## AlPbO3 in P-31m, +0.5% uniaxial strain along [11-20]
PET-OMat-S (machine-learned potential) results
strain-induced change in total energy: 0.185 meV per atom
stress along the uniaxial loading direction (positive for tension): 0.777 GPa